At the HSE06 hybrid DFT level, the (1 0 0) Ga3NP2 surface (I-4m2, tetragonal) (3.6 Å film) shows a calculated E_gap of 2.02 eV. At the PBEsol+D3(BJ) level, the (100) surface of Sr5Se4Te (I4/m) (14.9 Å film) shows a CBM depth below vacuum of 1.96 eV. According to HSE06 hybrid DFT, the (11-20) HfTiNi2 surface (R-3m, rhombohedral) (4.1 Å film) (remark: doubtful: it includes the strain energy of another functional's geometry) has a γ_surf of 1.96 J/m². According to GGA-PBEsol, Sb substituting for P (8-fold site) in NiZrP2 (P4/nmm) (1 in 16) has an electronic density of states near the Fermi level (within about 0.4 eV) of 0.491 states/eV per atom. At the r2SCAN meta-GGA level, the (010) surface of Na3SbCo2O6 (C2/m) (4.5 Å film) shows a minimum nearest-neighbour distance of 1.947 Å. According to SCAN, HgPbO3 (R-3, rhombohedral) (remark: doubtful: it includes the strain energy of another functional's geometry) has an E_f of -0.71 eV atom⁻¹. At the GGA-PBEsol level, Zn substituting for Al in TiMo5Al2 (P-4m2) (25% Zn) shows an electronic density of states near the Fermi level (within about 0.4 eV) of 0.776 states/eV per atom. According to SOGGA, vanadium aluminium carbide MAX phase has an electronic density of states near the Fermi level (within about 0.4 eV) of 0.531 states/eV per atom.